First-principles data

Compound, Case, Theory, Remark, "Rice-Wang strengthening energy per solute atom (positive = strengthening, negative = embrittling), solute in its most stable site on either fracture surface [eV]", "Change in ideal work of separation per area, solute in its most stable free-surface site on either side [J/m^2]"
yttrium at the Σ3 (111)[11̄0] symmetric tilt grain boundary in fcc copper, 1 solute atom per 0.66 nm², r2SCAN, only its sign was checked against measurements, -1.84, -0.44